Calculated properties

| Formula | Space group | System | Theory | Remark | Result |
|---|---|---|---|---|---|
| SiMe3(OEt) adsorbed on Ru(0001), with a quarter layer of O in hcp hollows (2×2) | - | adsorbed as the whole molecule, 0.99 per square nanometre | r2SCAN+rVV10 | not checked against measurements | adsorption energy, negative when adsorption is favourable -1.10 eV |
| a-In2O3 with interstitial H | - | 180-atom supercell, sample 6 | DD-PBE0 + transition-state theory with r2SCAN prefactors | a learned potential made the glass; the activation energy is too high, to judge by measurements | activation energy of the defect's diffusivity at charge +1, 100 to 400 °C 1.33 eV; lg(D0 / cm² s⁻¹), charge state +1, Arrhenius fit over 100–400 °C -1.5 |
| monoclinic HfO2(001) film with Ti3AlC(001) top and bottom electrodes | - | Ti atom (bonded to 2 C at 2.09 to 2.10 Å and 4 Al at 2.78 to 2.99 Å; 4.1 Å into the electrode from the electrode's outer plane) in a stack | PBEsol ΔSCF on r2SCAN geometries | atoms' shifts narrowly missed their lab check; one small model of the interface; the stack's own moments are left out | Ti 2p3/2 binding energy relative to the Fermi level, calibrated to one measured line 454.63 eV; Ti 2p core-level shift (CLS) with respect to the mean line inside the electrode 0.05 eV; initial-state Ti 2p binding-energy shift with respect to the average line position in the electrode interior 0.05 eV; final-state relaxation contribution to the Ti 2p binding-energy shift with respect to the average line inside the electrode 0.00 eV |
| amorphous In-Ga-Zn oxide (In:Ga:Zn = 5:1:3) | - | H atom (neighbours Zn at 1.74 Å (which has 5 O); nearest O at 2.42 and 2.48 Å) with the most spin in its sphere at interstitial H (charge 0; as H on metal; nearest metals Zn at 1.7 Å, In at 2.7 Å, In at 2.9 Å, Zn at 2.9 Å and In at 3.5 Å) | HSE06 on r2SCAN geometries | a learned potential made the glass; the structure isn't a minimum in HSE06; this form is never the stable one in HSE06 | isotropic hyperfine coupling a_iso(¹H) 1081 MHz; ¹H hyperfine coupling tensor principal component (smallest in magnitude) 1078 MHz; ¹H hyperfine coupling tensor principal component (intermediate in magnitude) 1081 MHz; largest-magnitude principal value of the ¹H hyperfine tensor 1083 MHz |
| the gas-phase protolysis In(CH3)3 + CH3OH → In(CH3O)(CH3)2 + CH4 | - | - | CCSD(T)//ωB97X-D3(BJ) | the same calculation in ωB97M-V missed its lab check on activation energies; its basis overbinds saddles with such heavy atoms, so the barrier is probably too low | enthalpy of activation at 298 K (singlet pathway, from separated reactants) 27.0 kJ/mol |
| monoclinic ZrO2(-111), hydroxylated (4.5 bridging OH per nm²) | - | reaction C4H12NOSi* + H* → C4H13NOSi at a full inhibitor layer of bis(dimethylamino)dimethylsilane (bound by SiMe2(NMe2)2 + H* → SiC4H12N* + C2H7N; 2.3 per nm²), 1.33 nm² supercell | transition-state theory on HSE06-D3(BJ)//r2SCAN+rVV10 | r2SCAN+rVV10 missed its lab check on layers' densities and losses | log10 of the net rate per site in s⁻¹ at 150 °C, ignoring competing reactions -10.2; log10 of the net rate per site in s⁻¹ at 250 °C, ignoring competing reactions -4.3; log10 of the net rate per site in s⁻¹ at 350 °C, ignoring competing reactions -0.3; log10 of the net rate per site in s⁻¹ at 450 °C, ignoring competing reactions 2.5 |
| gas-phase reaction In(allyl)Cl2 → InCl2 + allyl | - | - | CCSD(T)//PBE0-D3(BJ) | not checked against measurements; the program warned about an electronic state | bond strength as the dissociation enthalpy at T = 298 K 199.5 kJ/mol |
| bcc Ta(110) / Al-terminated θ-CuAl2(110) junction | - | layers listed bottom to top, 10:4 commensurate supercell, up to 1.4% strain, close-packed directions misaligned by 3° between successive crystals | r2SCAN | an idealized interface; a lower structure may exist | d⊥ between lower Ta and upper CuAl2 2.06 Å; minimum Ta-Al interatomic distance, lower Ta to upper CuAl2 2.65 Å; minimum Ta-Cu interatomic distance, lower Ta to upper CuAl2 2.49 Å |
| bare W(110) | - | reaction MoO2Cl2 → MoOCl2* + O* at a full inhibitor layer of pyridine (bound by pyridine → C5H4N* + ½ H2; 4.7 per nm²), less one molecule per cell,, 1.48 nm² cell | rev-vdW-DF2//r2SCAN+rVV10 | not checked against measurements; the inhibitors move aside, over an unknown barrier | reaction energy from the separated reactants to the adsorbed products -4.16 eV |
| W(CO)6 adsorbed on bare β-Ga2O3(010) | - | coverage 0.73 per nm², intact | r2SCAN+rVV10 | the surface is metastable, as it has a lower form | shortest W(adsorbate)-Ga(surface) bond length 2.75 Å; shortest O(adsorbate)-Ga(surface) bond length 1.98 Å; shortest C(adsorbate)-O(surface) bond length 1.34 Å; largest change in W-C bond length on adsorption 0.201 Å; largest change in C-O bond length on adsorption 0.110 Å |
| an isolated pair of neutral Al and Sn atoms | - | lowest electronic state found, classical scattering by the repulsive part of the potential, by centre-of-mass energy | scalar-relativistic PBE0 | not checked against measurements | σm at 100 eV 3.83 Å²; σm at 300 eV 2.32 Å²; σm at 1000 eV 1.17 Å² |
| InGaZnO4 | P2/m | N on O's site next to Sn on In's site, Ga and Zn ordered in rows, charge 0, on the O site with 1 Ga at 1.94 Å and 3 In at 2.21 to 2.23 Å and the In site with 6 O at 2.17 to 2.23 Å, atom: Sn with 1 N at 2.09 Å and 5 O at 2.11 to 2.17 Å, part of the defect | r2SCAN ΔSCF | such values missed their lab check, which had only other elements | Sn 3d XPS chemical shift vs. Sn on the Ga site (q = +1) -0.97 eV; initial-state Sn 3d binding-energy shift with respect to the Sn_Ga defect with charge +1 -0.86 eV; final-state component of the Sn 3d CLS (vs. Sn_Ga with q = +1) -0.11 eV |